WMo2S5Te (Cm)
functional: rVV10
E_f: -0.79 eV per atom

Mn3Cu4Ge2 (P-62m)
functional: r2SCAN+rVV10
remark: doubtful: it includes the strain energy of another functional's geometry
E_f: -0.09 eV per atom

Mg3Ge2 (P43212)
functional: HSE06
remark: doubtful: it includes the strain energy of another functional's geometry
E_f: -0.13 eV per atom

PdAu4Al (Amm2)
functional: HSE06
remark: doubtful: it includes the strain energy of another functional's geometry
E_f: -0.29 eV per atom

Hf2N2Se (P63/mmc)
functional: r²SCAN
E_f: -1.90 eV per atom

BaMgSeSO8 (R3)
functional: PBEsol
E_f: -1.92 eV per atom

Cu8LiZn5 (C2/m)
functional: WC
remark: doubtful: it includes the strain energy of another functional's geometry
E_f: -0.09 eV per atom

Nb5Mo4Al (P4/mmm)
functional: MS-B86bl
remark: doubtful: it includes the strain energy of another functional's geometry
E_f: -0.15 eV per atom

CsCdAs (P4/nmm)
functional: r²SCAN
E_f: -0.55 eV per atom

W2SO5 (P4mm)
functional: PBEsol
E_f: -1.79 eV per atom

Y6SiTe3S2 (C2/m)
functional: HSE06
remark: doubtful: it includes the strain energy of another functional's geometry
E_f: -1.73 eV per atom

LiYbPb (P-6m2)
functional: r2SCAN+rVV10
E_f: -0.60 eV per atom